Computed values

AM05 predicts that a neutral Ru vacancy in SrRuBi2 [C2/m] (32-atom cell) (remark: doubtful) has a near-Fermi-level density of states (DOS, window half-width ≈ 0.4 eV) of 0.494 states/eV per atom.

revTPSS predicts that Ni3Pt5GeSi3 [Pm] has a near-Fermi-level density of states (DOS, window half-width ≈ 0.4 eV) of 0.283 states/eV per atom.

GFN1-xTB (tight binding) gives a V_Nb⁰ center in MoNbS4 [#187] (under -1.2% of biaxial strain in the (0001) plane, 24-atom cell) a near-Fermi-level density of states (DOS, window half-width ≈ 0.4 eV) of 0.465 states/eV per atom.

DFT (PBE) gives Si2Ge5C [P3m1] a near-Fermi-level density of states (DOS, window half-width ≈ 0.4 eV) of 0.110 states/eV per atom.

DFT (r2SCAN) gives a V_Mo⁰ center in C2MoTa [#187] (36-atom cell) a near-Fermi-level density of states (DOS, window half-width ≈ 0.4 eV) of 0.424 states/eV per atom.

DFT (PBE) gives a neutral Ga-on-As antisite in Ga2Al2N3As [P3m1] (32-atom cell) a near-Fermi-level density of states (DOS, window half-width ≈ 0.4 eV) of 0.113 states/eV per atom.

rSCAN predicts that a Sb_Si center in C2SiW [#186] (1 in 8) has a near-Fermi-level density of states (DOS, window half-width ≈ 0.4 eV) of 0.357 states/eV per atom.

DFT (PBEsol) gives Ti2Ga [P63/mmc] a near-Fermi-level density of states (DOS, window half-width ≈ 0.4 eV) of 1.067 states/eV per atom.